* free pair of neutral gold and lead atoms, lowest-energy state found, classical scattering from the repulsive branch, Au incident on Pb at rest, as a function of laboratory energy: scalar-relativistic r2SCAN (remark: not checked against measurements) −(1/N)(dE/dx)_n at E = 195 eV 605 eV Å², −(1/N)(dE/dx)_n at E = 585 eV 1220 eV Å², −(1/N)(dE/dx)_n at E = 1951 eV 2390 eV Å², −(1/N)(dE/dx)_n at E = 5852 eV 4130 eV Å²
* free pair of neutral palladium and antimony atoms, lowest-energy state found, classical scattering from the repulsive branch, Pd incident on Sb at rest, as a function of laboratory energy: scalar-relativistic r2SCAN (remark: not checked against measurements) −(1/N)(dE/dx)_n at E = 187 eV 496 eV Å², −(1/N)(dE/dx)_n at E = 562 eV 979 eV Å², −(1/N)(dE/dx)_n at E = 1874 eV 1830 eV Å², −(1/N)(dE/dx)_n at E = 5622 eV 3000 eV Å²
* free pair of neutral sodium and rhodium atoms, lowest-energy state found, classical scattering from the repulsive branch, Na incident on Rh at rest, as a function of laboratory energy: scalar-relativistic r2SCAN (remark: not checked against measurements) −(1/N)(dE/dx)_n at E = 122 eV 122 eV Å², −(1/N)(dE/dx)_n at E = 367 eV 217 eV Å², −(1/N)(dE/dx)_n at E = 1223 eV 359 eV Å², −(1/N)(dE/dx)_n at E = 3670 eV 510 eV Å²
* free pair of neutral neon and cadmium atoms, lowest-energy state found, classical scattering from the repulsive branch, Cd incident on Ne at rest, as a function of laboratory energy: scalar-relativistic r2SCAN (remark: not checked against measurements) −(1/N)(dE/dx)_n at E = 657 eV 583 eV Å², −(1/N)(dE/dx)_n at E = 1971 eV 1010 eV Å², −(1/N)(dE/dx)_n at E = 6571 eV 1660 eV Å², −(1/N)(dE/dx)_n at E = 19712 eV 2330 eV Å²
* free pair of neutral sulfur and calcium atoms, lowest-energy state found, classical scattering from the repulsive branch, Ca incident on S at rest, as a function of laboratory energy: scalar-relativistic r2SCAN (remark: not checked against measurements) −(1/N)(dE/dx)_n at E = 225 eV 375 eV Å², −(1/N)(dE/dx)_n at E = 675 eV 654 eV Å², −(1/N)(dE/dx)_n at E = 2250 eV 961 eV Å², −(1/N)(dE/dx)_n at E = 6750 eV 1250 eV Å²
* free pair of neutral silver and iridium atoms, lowest-energy state found, classical scattering from the repulsive branch, Ag incident on Ir at rest, as a function of laboratory energy: scalar-relativistic r2SCAN (remark: not checked against measurements) −(1/N)(dE/dx)_n at E = 156 eV 380 eV Å², −(1/N)(dE/dx)_n at E = 468 eV 751 eV Å², −(1/N)(dE/dx)_n at E = 1561 eV 1470 eV Å², −(1/N)(dE/dx)_n at E = 4684 eV 2510 eV Å²
* free pair of neutral phosphorus and gallium atoms, lowest-energy state found, classical scattering from the repulsive branch, P incident on Ga at rest, as a function of laboratory energy: scalar-relativistic r2SCAN (remark: not checked against measurements) −(1/N)(dE/dx)_n at E = 144 eV 190 eV Å², −(1/N)(dE/dx)_n at E = 433 eV 337 eV Å², −(1/N)(dE/dx)_n at E = 1444 eV 585 eV Å², −(1/N)(dE/dx)_n at E = 4333 eV 821 eV Å²
* free pair of neutral selenium and antimony atoms, lowest-energy state found, classical scattering from the repulsive branch, Se incident on Sb at rest, as a function of laboratory energy: scalar-relativistic r2SCAN (remark: not checked against measurements) −(1/N)(dE/dx)_n at E = 165 eV 387 eV Å², −(1/N)(dE/dx)_n at E = 495 eV 731 eV Å², −(1/N)(dE/dx)_n at E = 1649 eV 1360 eV Å², −(1/N)(dE/dx)_n at E = 4946 eV 2130 eV Å²